Task: estimate the transition-state theory on HSE06-D3(BJ)//r²SCAN+rVV10 result for the ligand transfer F* + AlCl2(CH3) → Cl* + AlFCl(CH3), which hands Cl to a top Si atom (originally bonded to 3 O and 1 F) on amorphous SiO2 with 4.1 F per nm² (1.45 nm² cell) (remark: r2SCAN+rVV10 missed its lab check on barriers; a higher saddle may lie on the way; one patch of a glass that a learned potential made; the products lie above the transition state; the surface is metastable, as it has a lower form).
Answer: common logarithm of the reaction frequency per free site in s⁻¹ at 150 °C, gas supplied at 1 Torr -2.4, common logarithm of the reaction frequency per free site in s⁻¹ at 250 °C, gas supplied at 1 Torr -1.9, common logarithm of the reaction frequency per free site in s⁻¹ at 350 °C, gas supplied at 1 Torr -1.5, log10 of the first-order rate constant in s⁻¹ for reaction of the adsorbed reactant at 150 °C -0.2, log10 of the first-order rate constant in s⁻¹ for reaction of the adsorbed reactant at 250 °C 2.2 and log10 of the first-order rate constant in s⁻¹ for reaction of the adsorbed reactant at 350 °C 3.8

Q: What does transition-state theory on r²SCAN+rVV10 give for the etch step (*Ge)(*GeF)2GeF + NH3(g) → (*Ge)(*GeF)2Ge(NH2) + HF(g) (NH3 replacing F) on Ge(110) capped by a monolayer of F, one on each topmost Ge (1.36 nm² cell) (remark: this method missed its lab check on barriers; the products lie above the transition state)?
A: The common logarithm of the reaction frequency per free site in s⁻¹ at 250 °C, gas supplied at 1 Torr is 4.6, the common logarithm of the reaction frequency per free site in s⁻¹ at 600 °C, gas supplied at 1 Torr is 3.5, the log10 of the first-order rate constant in s⁻¹ for reaction of the adsorbed reactant at 25 °C is 2.5, the log10 of the first-order rate constant in s⁻¹ for reaction of the adsorbed reactant at 250 °C is 6.5 and the log10 of the first-order rate constant in s⁻¹ for reaction of the adsorbed reactant at 600 °C is 8.6.

Task: estimate the transition-state theory on HSE06-D3(BJ)//r²SCAN+rVV10 with a ωB97M-V cluster correction result for the reaction Si-H* + VCl4 → Si-VCl3* + HCl (ligand exchange on a hydrogen-ended surface) on Si(100)-(2×1) with H-Si-Si-H surface dimers (1.18 nm² cell) (remark: not checked against measurements).
Answer: log10 of the number of barrier crossings per second per free site from the gas at 1 Torr, 100 °C -11.4, log10 of the number of barrier crossings per second per free site from the gas at 1 Torr, 200 °C -8.7, log10 of the number of barrier crossings per second per free site from the gas at 1 Torr, 300 °C -7.0, log10 of the number of barrier crossings per second per free site from the gas at 1 Torr, 400 °C -5.7, log₁₀ of the first-order rate constant for reaction from the adsorbed state, in s⁻¹, at 100 °C -5.4 and log₁₀ of the first-order rate constant for reaction from the adsorbed state, in s⁻¹, at 200 °C -1.7